DFT results

Ba2Au4InSi3 in P-4m2 by DFT-PBEsol => lowest optical-branch frequency at the BZ center (negative for an imaginary mode) 38.32 cm^-1
rutile MgF2 in P42/mnm by DFT-PBEsol => lowest optical-branch frequency at the BZ center (negative for an imaginary mode) 84.71 cm^-1, relative permittivity ε_r (electronic contribution, averaged over directions) 2.040, n_avg (long-wavelength limit, mean over directions) 1.428, birefringence (n_e − n_o) 0.013; vs lab value: electronic permittivity 1.91 (rutile), refractive index 1.38 (tetragonal, anisotropic), size of the birefringence 0.012 (single crystal, green light, optically positive)
BaGa2Te4 in Cccm by PET-OMat-S (machine-learned potential) => lowest optical-branch frequency at the BZ center (negative for an imaginary mode) 27.97 cm^-1
SrFeSb2O6 in R3 by DFT-PBEsol => lowest optical-branch frequency at the BZ center (negative for an imaginary mode) 100.8 cm^-1
Co3Pt2Al3 in R-3m by MACE-MPA-0 (machine-learned potential) => lowest optical-branch frequency at the BZ center (negative for an imaginary mode) 50.00 cm^-1
Sr2AlSbO6 in Fm-3m by DFT-PBEsol => lowest optical-branch frequency at the BZ center (negative for an imaginary mode) -93.52 cm^-1, relative permittivity ε_r (electronic contribution, averaged over directions) 3.982, n_avg (long-wavelength limit, mean over directions) 1.996, birefringence (n_e − n_o) 0.000
La4Os4AlGa in C2 by PET-OMat-S (machine-learned potential) => lowest optical-branch frequency at the BZ center (negative for an imaginary mode) 57.15 cm^-1
Fe2RhCo2NiGa2 in P-4m2 by SevenNet-l3i5 (machine-learned potential) => lowest optical-branch frequency at the BZ center (negative for an imaginary mode) 65.43 cm^-1
SrZrTeO6 in P312 by DFT-PBEsol => lowest optical-branch frequency at the BZ center (negative for an imaginary mode) 85.21 cm^-1, relative permittivity ε_r (electronic contribution, averaged over directions) 3.705, strong optical absorption onset E_onset at 10 μm⁻¹ 3.860 eV, R(589 nm) 12.23 %, n(589 nm) 2.076, Im(ñ) at 589 nm 0.000
LaMnC2 in P4_1 by PET-OMat-S (machine-learned potential) => lowest optical-branch frequency at the BZ center (negative for an imaginary mode) 58.67 cm^-1
PtCu5Co4 in P3m1 by MACE-MPA-0 (machine-learned potential) => lowest optical-branch frequency at the BZ center (negative for an imaginary mode) 30.36 cm^-1
C2H12Ga2N2 in P2_1/c, at 8 GPa by r2SCAN+D3(BJ) => lowest optical-branch frequency at the BZ center (negative for an imaginary mode) 49.19 cm^-1